{"compound": "MoWO6", "space_group": "Pmm2, #25", "method": "DFT (LDA)", "cell volume per atom [Å^3/atom]": 13.6}